Calculated properties

Q: What does DFT-r2SCAN give for Sn2Au3Mg8 (010) [Cmmm] (film thickness 13.7 Å)?
A: The density of states within about 0.2 eV of the Fermi level is 0.477 states/eV per atom.

Q: What does DFT-r2SCAN give for Au_Zr^{×} in Zn3AuNiRhZr3 [P3] (supercell size: 27 atoms)?
A: The density of states within about 0.4 eV of the Fermi level is 0.591 states/eV per atom.

Q: What does DFT-r2SCAN give for PtPdGe (10-10) [P6_3mc] (film thickness 3.5 Å)?
A: The surface energy is 1.50 J/m2.

Q: What does EAM (force field) give for Ni8Zr5Ti3 [I4/mmm]?
A: The bulk modulus is 133 GPa.

Q: What does r2SCAN+rVV10 give for a sheet of WMoTe4 [Cmm2] (2 layers)?
A: The electron affinity is 3.83 eV.

Task: estimate the DFT-PBEsol result for a thin film exposing the (001) face of Rh3Zr2Hf (roughly 15 angstroms thick, using the ordered phase's crystallographic axes, outermost rhodium atoms replaced by iridium).
Answer: work function 3.87 eV

Task: estimate the DFT-PBEsol result for Ir4FeRu4 [I4/mmm].
Answer: magnetic moment 0.14 μB/atom

Q: What does DFT-r2SCAN give for a neutral N interstitial in Mg3Ir2PtIn3 [P-62m] (27-atom cell)?
A: The largest shift of a host atom is 0.291 Å.

Q: What does DFT-r2SCAN give for La4Mg4N4S3O [Cm]?
A: The volume is 19.1 Å³/atom.

Task: estimate the OFR2 result for Ge_C (site 2 of 8) in WSi7C8 [Pm] (1/16 substitution).
Answer: density of states within about 0.4 eV of the Fermi level 0.173 states/eV per atom

Q: What does DFT-r2SCAN give for Mg_i^{×} in In3RhMg2 [Pmma] (supercell size: 24 atoms)?
A: The density of states within about 0.4 eV of the Fermi level is 0.269 states/eV per atom.

Q: What does DFT-r2SCAN give for As_N (next to 2 Ga and 2 In) in ordered In0.25Ga0.75N [P-4m2] (1/16 substitution)?
A: The lattice constant a is 3.312 Å, the lattice constant c is 9.398 Å, the mean distance from the doped site to its 4 nearest neighbours is 2.350 Å and the change in volume per atom is 4.467 %.

Q: What does DFT-PBEsol give for Au_Cu in a sheet of CrCu2S4 (1/8 substitution)?
A: The substitution energy is 0.96 eV.

Q: What does DFT-r2SCAN give for the (11-20) surface of CuIrS2 [R-3m] (3.6 Å film)?
A: The mean distance to the nearest neighbour is 2.179 Å, the distance between the film's outermost nuclei is 1.883 Å and the shortest distance between two atoms is 2.150 Å.

Q: What does WC give for the (110) surface of Cs2TaF2Br4 [C2/m] (6.1 Å film) (remark: doubtful: it includes the strain energy of another functional's geometry)?
A: The surface energy is 0.08 J/m2.

Q: What does SevenNet-l3i5 (machine-learned potential) give for I_Te in Pt2VSe4Te2 [C2/m] (1/6 substitution) (remark: doubtful: it includes the strain energy of another functional's geometry)?
A: The substitution energy is -0.02 eV.

Q: What does SevenNet-0 (machine-learned potential) give for V_Te^{×} in Zn3S2Te [R3m] (24-atom supercell, referenced to the pure elements)?
A: The formation energy is 2.16 eV.

Task: estimate the MACE-MPA-0 (machine-learned potential) result for PdBaP [P6_3/mmc].
Answer: elastic constant C44 24.78 GPa, Poisson's ratio (Hill average) 0.320, longitudinal speed of sound in a polycrystal 4.083 km/s, transverse speed of sound in a polycrystal 2.102 km/s and elastic Debye temperature 241.2 K

Task: estimate the SG4 result for In2ZnAg4 [C2/m].
Answer: density of states within about 0.2 eV of the Fermi level 0.287 states/eV per atom

Q: What does DFT-HSE06 give for O_i^{×} in Cr2LaSi2C [P4/mmm] (supercell size: 24 atoms) (remark: doubtful: the cells may be in different spin or electronic states, so their differences needn't come from the stated change)?
A: The density of states within about 0.4 eV of the Fermi level is 0.314 states/eV per atom.

Task: estimate the DFT-HSE06 result for the (10-10) surface of LaMn3Ge2 [P63/mmc] (3.5 Å film).
Answer: magnetic moment 2.27 μB/atom

Q: What does DFT-r2SCAN give for Pd_Cu^{×} (site 2 of 2) in Cu6Pd6Ca [C2/m] (26-atom supercell, referenced to the pure elements)?
A: The formation energy is 0.22 eV.

Q: What does AM05 give for V_Zr^{×} in AlZr4As [P4/mcc] (24-atom supercell, referenced to the pure elements) (remark: doubtful: it includes the strain energy of another functional's geometry)?
A: The formation energy is 3.83 eV.

Q: What does AM05 give for Zn2MgSSe2 (11-20) [P3m1] (film thickness 4.0 Å) (remark: doubtful: it includes the strain energy of another functional's geometry)?
A: The surface energy is 0.38 J/m2.

Task: estimate the N12 result for MoHfO4 (110) [I4_1/amd] (film thickness 5.3 Å).
Answer: largest spin moment on one atom 1.693 μB

Task: estimate the DFT-r2SCAN result for Nb2Cu3Al [P63/mmc].
Answer: formation energy -0.16 eV/atom

Task: estimate the PET-MAD-S 1.6 (machine-learned potential) result for RaBa3Te4 [Pm-3m].
Answer: bulk modulus 28 GPa

Task: estimate the r2SCAN+rVV10 result for v_P^{×} in VPO4F [P-1] (28-atom supercell, referenced to the pure elements).
Answer: formation energy 8.36 eV

Task: estimate the DFT-r2SCAN result for Bi4PdRh [P4/mmm].
Answer: density of states within about 0.2 eV of the Fermi level 0.427 states/eV per atom

Task: estimate the DFT-PBEsol result for Ru5Hf4Y (110) [P4/mmm] (film thickness 4.6 Å).
Answer: work function 4.13 eV

Q: What does DFT-HSE06 give for Co3Ta (0001) [P6_3/mmc] (film thickness 8.2 Å)?
A: The density of states within about 0.2 eV of the Fermi level is 0.163 states/eV per atom, the spin polarisation near the Fermi level is -33.87 % and the largest spin moment on one atom is 1.595 μB.

Task: estimate the PET-OMat-S (machine-learned potential) result for In6AuNiPt4La6 [P-62m].
Answer: elastic constant C44 39.50 GPa, highest zone-centre vibration of the computed cell 174.0 cm⁻¹, energy of mixing from La3Pt2NiIn3 and La3Pt2AuIn3 in the P-62m structure -0.577 meV/atom, Poisson's ratio (Hill average) 0.317, longitudinal speed of sound in a polycrystal 3.540 km/s and transverse speed of sound in a polycrystal 1.833 km/s